DFT results

compound	space group	system	functional	remark	result
Ca1 Ge2 Mg1 Si2	R3m	neutral Cᵢ defect, 24-atom cell	DFT (r2SCAN)	-	N(E) within ~0.4 eV of EF 0.113 states/eV per atom
C1 N4 Ti1 Zr4	Immm	O_N defect (next to 2 Ti and 4 Zr), 12.5% O	DFT-PBEsol	-	N(E) within ~0.4 eV of EF 0.330 states/eV per atom
Mo3 N4 Ti1	P6̄m2	Mn_Mo defect (site 2 of 2), 1 in 12	DFT-PBE	-	N(E) within ~0.4 eV of EF 0.448 states/eV per atom; spin polarization near the Fermi level -3.03 %; net μ_spin per cell 2.208 μ_B; highest spin moment of any atom 2.390 μ_B
Pt8SiGe3	P4/mmm	-	DFT-PBE	-	N(E) within ~0.4 eV of EF 0.277 states/eV per atom; maximum phonon frequency at Γ (simulation cell) 338.6 1/cm; formation energy referenced to the I4/mmm phases of Pt₂Si and Pt₂Ge 2.494 meV per atom
C2 Hf1 Ta1	R3̄m	neutral Hᵢ defect, 28-atom cell	AM05	-	N(E) within ~0.4 eV of EF 0.259 states/eV per atom
C2 Nb1 Ta1	P6̄m2	neutral Va_C defect (next to 3 Nb and 2 Ta), 32-atom cell	DFT-PBEsol	-	N(E) within ~0.4 eV of EF 0.401 states/eV per atom
Ge1 Si2 Sn1	P3m1	-	DFT (r2SCAN)	-	N(E) within ~0.4 eV of EF 0.045 states/eV per atom; formation energy referenced to the P3m1 phases of SnGe₃ and SnSi₃ 14.83 meV per atom
Si2CGe	R3m	neutral Ge-on-Si antisite (4-fold site), 28-atom cell	RPBE	-	N(E) within ~0.4 eV of EF 0.254 states/eV per atom
S7 Se1 Ta1 W3	P3m1	neutral Va_S defect (site 5 of 7), 36-atom cell	GFN1-xTB (tight binding)	-	N(E) within ~0.4 eV of EF 0.278 states/eV per atom
C1 N4 Ti2 W3	P3m1	neutral Va_Ti defect (site 1 of 2), 40-atom cell	DFT-PBEsol	-	N(E) within ~0.4 eV of EF 0.300 states/eV per atom
C1 Hf2 N1	P3̄m1	Bi_Hf defect, 1 in 18	DFT-PBEsol	-	N(E) within ~0.4 eV of EF 0.306 states/eV per atom
lanthanum monosilicide	Cmcm	Zr_La defect (15-fold site), 6.25% Zr	LAK	-	N(E) within ~0.4 eV of EF 0.639 states/eV per atom
cobalt disilicide	I4/mmm	neutral Coᵢ defect, under -1.2% of biaxial strain in the (001) plane, 24-atom cell	SCAN	-	N(E) within ~0.4 eV of EF 0.319 states/eV per atom
Ge1 Se1 Th1	I4/mmm	Ga_Ge defect, 1 in 10	DFT (r2SCAN)	doubtful	N(E) within ~0.4 eV of EF 0.247 states/eV per atom
C1 Hf4 N2 Si1	C2/m	-	DFT-PBE	-	N(E) within ~0.4 eV of EF 0.323 states/eV per atom
Mo1 Ta1 W14	I4̄2m	-	RPBE	-	N(E) within ~0.4 eV of EF 0.431 states/eV per atom